Calculated properties

Crystal	Space group	System	Theory	Remark	Result
Ga–As bond cleavage in Ga(OH)2(H2O)-AsH2 (a cluster model of GaAs) by HF in aqueous solution	-	without additional explicit water molecules, etchant 1 mol L⁻¹, route in which the metal binds the incoming group first	LC-ωPBE-D3(BJ)/SMD//B3LYP-D4	this method missed its lab check; the change with temperature is unreliable; the metal has fewer neighbors than in many solids, so may react far more easily than its film; the metal may hold too few waters; ωB97M-V's barriers on metals are below measured ones	log10 of the pseudo-first-order Eyring rate constant per bond in s⁻¹ at 80 °C and 1 mol/L etchant 2.1
intermediate in the aqueous cleavage of the Si-C bond of SiF3-CH2OH (a cluster model of a low-k film, as made or after a plasma) by HF	-	3 further explicit waters, etchant at 1 mol/L, associative path; at this point: adduct	B3LYP-D4/C-PCM	-	Si–C distance to the leaving group 1.890 Å
Os (osmium)	P63/mmc	free-standing (0001) slab, 1.08 nm thick,, 5 atomic layers thick, top surface covered by an ordered fluorine overlayer at 7.7 atoms nm⁻², T = 300 K, current ∥ [1-100]	PBEsol on rescaled r2SCAN geometries	not checked against measurements	ballistic electrical conductance per unit transverse length 17.8 G₀/nm; Sharvin conductance per unit area 1.28 ×10¹⁵ S/m²; conductance per unit cross section relative to bulk in the ballistic limit 1.13; conductivity relative to bulk at the same constant relaxation time 0.808; ballistic conductance normalised by that of the bare film for the same transport direction 0.809
Se-doped In2O3 (Ia-3, 6.25% of In sites substituted, 1.9×10²¹ cm⁻³)	-	periodically repeated neutral dopants, site with 6 O neighbors and point symmetry 1, r2SCAN lattice constants of the pristine host, no SOC	TASK on r2SCAN geometries	the same calculation in HSE06 missed its lab check; another form is close in energy, and other methods may prefer it	absorption-edge blueshift of the pristine host in the rigid-band approximation (RBA) at equivalent electron doping 1.623 eV; optical effective mass of the undoped host in the rigid-band approximation at the same electron concentration 0.461 m_0; unscreened plasma frequency ħω_p (rigid-band model of the undoped host, same electron density) 2.39 eV
alpha-quartz silicon dioxide	-	Hf–Mg defect pair (Hf_Si–Mg_Si), charge -1, spin 1/2, about C1 symmetry, nucleus: O with 1 Si at 1.58 Å and 1 Mg at 1.88 Å, 2.41 Å from the atom with the most spin	r2SCAN on HSE06 geometries	HSE06, which gave the structure, may spread the hole too far	¹⁷O nuclear quadrupole coupling e²Qq/h 2.78 MHz; Voronoi spin population of the atom 0.217 electrons
Mo(cyclo-CCHCHCHCH)(CH2CHCH2)(CO)2* → Mo(CH2CHCH2)(CO)2* + cyclo-CCHCHCHCH* on Mo(110)	-	-	harmonic transition-state theory on optB88-vdW//rev-vdW-DF2	the same calculation in rev-vdW-DF2 missed its lab check on barriers; an adsorbate's ring lies on the surface, and has nearly left its metal	log10 of the forward rate constant in s⁻¹ at 200 °C 9.2; log10 of the forward rate constant in s⁻¹ at 300 °C 9.8; log10 of the forward rate constant in s⁻¹ at 400 °C 10.3
bare InSb(110) surface	-	neutral Mg atom on In's site, surface supercell of 1.80 nm²	rev-vdW-DF2//r2SCAN+rVV10	r2SCAN+rVV10 missed its lab check	segregation energy from the sixth atomic layer to the top atomic layer, negative if favourable 0.28 eV; energy change on moving the atom from the sixth layer to the second layer 0.04 eV; E_seg(6→3), negative = favourable 0.03 eV; segregation energy from the sixth to the fourth atomic layer, negative if favourable 0.00 eV
α-aluminium oxide	R-3c	P interstitial defect, charge state -1, free-carrier scattering neglected, directionally averaged	HSE06 (partly with r2SCAN force constants) + T-matrix and Boltzmann transport	the same calculation in r2SCAN missed its lab check on dopants that give free carriers; the defect's scattering is probably a little low	critical defect concentration for a 10% drop in κ_L at 300 K 1.3e+19 per cm³; critical defect concentration for a 50% drop in κ_L at 300 K 2e+20 per cm³
wurtzite ZnO with Na on 16.7% of the cation sites and Y on 16.7% of the cation sites	-	stress-free, one quasi-random Zn32Na8Y8O48 cell, uniform polarization reversal through the layered hexagonal structure	GGA-PBEsol	not checked against measurements	ferroelectric switching barrier 44.9 meV per formula unit; relative energy of the reversed state (initial state = 0, dopants not redistributed) -8.1 meV per formula unit; spontaneous polarization P_s (half the switched charge along c) 65.4 μC cm⁻²
single Ru adatom on 1 ML pseudomorphic Ru/W(110)	-	-	GGA-PBEsol	probably depends on the cell's size; the clean slab's structure differs between functionals; the added element's arrangement is assumed	nearest-neighbor Ru distance at the saddle point of the minimum-barrier hop 2.33 Å; adatom height at the transition state of the easiest hop, relative to the clean surface's outermost atom 0.23 Å; Bader charge in the transition state (TS) of the easiest hop -0.29 e; absolute value of the Hirshfeld-projected spin moment on the adatom, easiest-hop TS 0.00 μ_B
amorphous Ir45Ta55 with one added Sn atom	-	largest interstitial voids as initial sites, relaxed, arithmetic mean over sites	r²SCAN	a learned potential made the glass	net Bader charge on Sn at the saddle point of the lowest-barrier jump 0.05 e; Bader volume of Sn at the saddle point of the lowest-barrier hop 18.1 Å3; atomic magnetic moment of Sn at the saddle of the minimum-barrier hop 0 μ_B; closest-atom distance from Sn at the transition state of the lowest-barrier diffusion hop 2.56 Å
Nb4N3	I4/mmm	bound B–vacancy pair, with the vacancy on the N site,, lowest-energy N site, B with 6 Nb neighbours, incl. vacancy formation energy, B from B2H6 with H2 as by-product, μ(N) from elemental N	r²SCAN	not checked against measurements; a site further from the vacancy may bind it more	solution energy without ZPE correction 1.85 eV; dissolution energy including zero-point vibrational energy 1.54 eV
SiC	P63mc	6H polytype, in tension along [10-10], other stresses relaxed	r²SCAN	-	strain energy at 15% tensile strain 288.9 meV/atom; strain energy at 17.5% tensile strain 371.2 meV/atom; strain energy at 18.8% tensile strain 412.2 meV/atom; strain energy at 20% tensile strain 451.9 meV/atom
monoclinic hafnium dioxide	-	Si–Sn defect pair (Si_Hf–Sn_Hf), charge +1, spin 1/2, about C1 symmetry, nucleus: Hf with 7 O at 2.02 to 2.31 Å, 2.14 Å from the atom with the most spin	HSE	the isotropic part lacks core polarization	Hf-177 isotropic HFCC -14.1 MHz; dipolar ¹⁷⁷Hf hyperfine coupling constant T (A∥ = a_iso + 2T) -0.33 MHz
AlCl3/Cl-covered γ-TiAl(110) (Al-terminated, 8.8 Cl/nm²)	-	A = 1.37 nm²	rev-vdW-DF2	the surface itself rearranges; the layer rearranges into a higher form than its reference, and a lower one may exist; an adsorbed state may be short-lived; the layer has a lower arrangement that the search missed; the search may have missed a lower arrangement of the layer; may include a further rebuilding of the surface; the layer is metastable	Bader net charge Q_ads -1.21 e; ΔΦ (after minus before adsorption) -0.45 eV; highest harmonic wavenumber of the adsorbate 419 cm-1
bare AlN(10-10)	-	C atom (bonded to 3 H and Si; one of 6 alike) of intact adsorbed SiMe3(NHSiMe3), coverage 0.59 per nm²	r2SCAN on r2SCAN+rVV10 geometries	at best metastable, as a reacted form is lower	ground-state q_Bader(C) -0.74 e; Bader charge of C with the core hole (hole charge included) -1.41 e; change in adsorbate Bader electron population from the ground state to the core-hole state (overestimates electron transfer) 0.13; initial-state C 1s CLS range over like atoms (max − min) 0.66 eV
180°-twisted (antiparallel) HfS2 bilayer whose stacking slides from AbC AcB to AbC BaC	-	compressive normal stress of 8 GPa across the layers, letters run bottom to top, capital letters denote anions	rev-vdW-DF2	not checked against measurements	interlayer shear strength 1150 MPa
amorphous LaAlO3	-	one Kr atom, at one cell's bottleneck, in a ring of 2 Al, 2 La and 4 O atoms, centred 2.11 Å from the nearest atom of the undisturbed glass, closest contact Kr to O 2.54 Å, at the transition state	r2SCAN+rVV10	a learned potential made the glass; bonds of the glass change; a lower path may be missing	krypton partial charge from Bader analysis -0.02 e; maximum atomic displacement of the glass 0.71 Å; deformation energy of the glass 1.73 eV
SiF3N(CH3)2* → N(CH3)2* + SiF3* on Ni/Si-terminated NiSi(111)	-	-	harmonic transition-state theory on rev-vdW-DF2	this method missed its lab check on barriers	log10 of the reactive sticking probability at 300 °C -1.9
amorphous indium gallium zinc oxide with an atomic ratio of In:Ga:Zn = 10:1:1	-	O atom (bonded to 4 In; 3.43 Å from the defect) at interstitial H (charge -1; as a hydroxyl; nearest metals Zn at 2.5 Å, In at 2.6 Å, In at 2.8 Å, In at 2.9 Å and In at 3.3 Å)	r²SCAN	not checked against measurements; a learned potential made the glass; it may ionize in a larger cell; metals trap two of the electrons, and in HSE06 such forms are almost never as stable as charge +1; without the cell's charged background, about 0.2 eV higher per unit of positive charge; with the core hole its sign may differ	O 1s XPS binding energy shift (initial-state approximation) referenced to the mean of all O sites in the defect-free film -0.45 eV; change in the atom's initial-state O 1s binding energy on introducing the defect -0.21 eV
cubic indium(III) phosphide	F-43m	migration of the Hf interstitial, path: the lowest for long-range travel, charge +4	r²SCAN	this method missed its lab check	migration barrier at a hydrostatic volumetric strain of -1.5% 2.494 eV; migration barrier at a hydrostatic volumetric strain of +1.5% 2.466 eV; lowest migration barrier over all orientations under -2% biaxial strain in the (001) plane 2.469 eV; lowest migration barrier over all orientations under +2% biaxial strain in the (001) plane 2.433 eV; migration energy at -1% strain under uniaxial stress along [110], most favorable orientation 2.457 eV; migration energy at +1% strain under uniaxial stress along [110], most favorable orientation 2.452 eV
Hf0.5Zr0.5O2, polar orthorhombic Pca21 structure, O sublattice 1.56% vacant with no charge compensation	-	(001) thin film, in-plane biaxial strain +2%, one Hf16Zr16O63 quasirandom supercell, homogeneous ferroelectric switching along the polar/spacer layer-exchange path	r²SCAN	not checked against measurements	ferroelectric switching barrier 21.1 meV per formula unit; relative energy of the reversed state (initial state = 0, dopants not redistributed) 9.6 meV per formula unit; spontaneous polarization P_s (half the switched charge along c) 43.6 μC cm⁻²
reaction Ru(EtCp)(dmpd)* → Ru(CH3C(CH2)CHC(CH2)CH2)(EtCp)* + H* on Ru(10-15) precovered with 1.2 (EtCp) per nm²	-	1.69 nm² cell, dmpd: 2,4-dimethylpentadienyl	rev-vdW-DF2	-	stretched C-H bond length in the TS geometry (bond breaking) 1.56 Å; ν_imag of the transition state (magnitude, slab frozen) 584 cm-1; net adsorbate charge at the transition state from Bader analysis -0.48 e; zero-point energy correction to the forward activation energy -0.16 eV
SiO2/Si(001) interface (model 2)	-	Si dangling bond (backed by three Si, a centre of the Pb family) near the interface, 1.2 Å into the Si from interface 2, total charge 0, reaction: Si-H + NH3 → Si-NH2 + H2	HISS	one path at one site in one model; the bonds that change differ from those named; not checked against measurements	forward barrier height 2.21 eV